DFT results

Pt<sub>3</sub>In<sub>7</sub> (Im-3m), substitutional Mn on the Pt site, on 1 of 12 sublattice sites by GGA-PBEsol (remark: doubtful) => net spin moment of the cell 2.86 μB
AgIn4 (I4/mmm), (110) surface, 9.3 Å film by r²SCAN => surface energy 0.42 J/m2
Cs<sub>2</sub>PoI<sub>6</sub> (Fm-3m), substitutional Hf on the Po site, on 1 of 4 sublattice sites by BEEF-vdW => substitution energy -3.37 eV
Ti3CrN4 (R-3m) by PET-OMat-S (machine-learned potential) (remark: without LO-TO splitting) => highest zone-center phonon 570 cm-1
ZrMn6AlSn5 (P-6m2) by GGA-PBEsol => lattice constant a 5.266 Å, lattice constant c 8.735 Å
D022 TaAl3 (I4/mmm), Li substituting for Al (site 1 of 2), 1 in 27 by r²SCAN => substitution energy 0.80 eV
Ir<sub>8</sub>Rh<sub>2</sub>Co(001) slab (C2/m), 5.8 Å thick film by BLYP (remark: doubtful: it includes the strain energy of another functional's geometry) => surface energy 2.25 J/m2
InAl<sub>5</sub>AsSb<sub>5</sub> (P3m1), substitutional Cd on the Al site (site 1 of 5), on 1 of 20 sublattice sites by AM05 => computed gap between filled and empty levels 0.000 eV
Ag2BiInS4 (Pmn21) by HSE06 => computed widest gap near the Fermi level 1.905 eV, computed gap between filled and empty levels 1.905 eV
Cs2AuMnBr6 (I4/mmm), (100) surface, 3.9 Å film by r²SCAN => surface energy 0.14 J/m2
Ca<sub>3</sub>Pt<sub>4</sub>Ga<sub>4</sub> (I-42m), neutral missing Ca atom (site 2 of 2), supercell size: 33 atoms, reference: pure elements by r²SCAN => formation energy 2.55 eV
ZnCdTaN3 (C2/m) by vdW-DF-C09 (remark: doubtful: it includes the strain energy of another functional's geometry) => energy of mixing from Cd2TaN3 and Zn2TaN3 in the C2/m structure 12.48 meV/atom
Sr<sub>4</sub>As<sub>2</sub>Te (I4<sub>1</sub>/amd), neutral Te-on-As antisite defect, supercell size: 28 atoms, reference: pure elements by optB86b-vdW (remark: doubtful: it includes the strain energy of another functional's geometry) => formation energy -0.29 eV
rutile VO<sub>2</sub>(101) slab, 9.5 Å thick film by HSE03 => magnetic moment 0.33 μB/atom
Sr2Pd2Bi3 (C2/m) by GGA-PBEsol => formation energy -0.60 eV/atom
Ta<sub>2</sub>Ru<sub>3</sub>IrAl<sub>2</sub>(110) slab (P4mm), 6.5 Å thick film by HISS => density of states within about 0.2 eV of the Fermi level 0.394 states/eV per atom
hcp Ni by r²SCAN => magnetic moment 0.72 μB/atom [measured: Ni (fcc, Fm-3m): saturation moment per atom 0.61 μB (298 K)]
Ca<sub>3</sub>Pd<sub>2</sub>As<sub>4</sub>(110) slab (C2/m), 8.1 Å thick film by LDA (remark: doubtful: it includes the strain energy of another functional's geometry) => surface energy 0.92 J/m2
Ag<sub>4</sub>Zn (C2/m), substitutional In on the Zn site, on 1 of 7 sublattice sites by GGA-PBEsol => substitution energy 0.04 eV
laitakarite (Bi<sub>4</sub>Se<sub>3</sub>), substitutional O on the Se site (3-fold site), on 1 of 12 sublattice sites by MACE-MPA-0 (machine-learned potential) (remark: doubtful: it includes the strain energy of another functional's geometry) => substitution energy -0.85 eV
La<sub>4</sub>OsRhFe<sub>2</sub>Si<sub>8</sub> (Cm) by r²SCAN => formation energy -0.72 eV/atom
YHf<sub>2</sub>Zr<sub>3</sub>N<sub>6</sub> (P-1) by r2SCAN+SOC => density of states within about 0.4 eV of the Fermi level 0.294 states/eV per atom
Co<sub>6</sub>Pd (R-3m), substitutional Ni on the Co site (site 1 of 3), 4.17% Ni substitution by r²SCAN => density of states within about 0.4 eV of the Fermi level 0.848 states/eV per atom, spin polarisation near the Fermi level -66.38 %, net spin moment of the cell 44.58 μB, largest spin moment on one atom 2.015 μB
Sc<sub>2</sub>SnN(11-20) slab (P6<sub>3</sub>/mmc), 8.2 Å thick film by r²SCAN => work function 3.24 eV
LiLa2FeO6 (R-3), Sc substituting for Fe, 1 in 4 by HSE06 (remark: not the ground state) => computed widest gap near the Fermi level 1.772 eV, computed gap between filled and empty levels 0.000 eV, net spin moment of the cell 7 μB, largest spin moment on one atom 2.783 μB
NdSc<sub>3</sub>O<sub>8</sub> (Cm) by SevenNet-0 (machine-learned potential) => shear modulus (Hill average) 40.22 GPa, Young's modulus (Hill average) 109.3 GPa, highest zone-centre vibration of the computed cell 747.7 cm⁻¹, energy of mixing from ScO2 and NdO2 in the C2/m structure 29.74 meV/atom, Poisson's ratio (Hill average) 0.358, longitudinal speed of sound in a polycrystal 6.203 km/s
M-terbium orthotantalate, (010) surface plane, film 5.5 angstroms in thickness by r²SCAN (remark: doubtful: the cell isn't fully relaxed) => largest spin moment on one atom 5.862 μB
Ba2BiTaO6 (R-3), Nb substituting for Ba, 1 in 6 by HSE06 => mean distance from the doped site to its 3 nearest neighbours 2.007 Å, change in volume per atom 4.948 %
Ga<sub>5</sub>Al<sub>3</sub>P<sub>2</sub>As<sub>6</sub> (Pm), neutral missing P atom (next to 2 Al and 2 Ga), supercell size: 32 atoms, reference: pure elements by r2SCAN+D4 => formation energy 3.92 eV
Sr2PdZnAl6 (R-3) by HSE06 => density of states within about 0.4 eV of the Fermi level 0.228 states/eV per atom
MnNiSTe (R3m), 2D form, 1 layer thick by LDA => computed band gap 0.00 eV
Fe<sub>11</sub>Ni<sub>2</sub>Co<sub>2</sub>Pt (P1), two dopants in close proximity by GGA-PBEsol (remark: doubtful: the reference from which the result counts may be unsound) => interaction energy of the pair (negative for attraction) -0.074 eV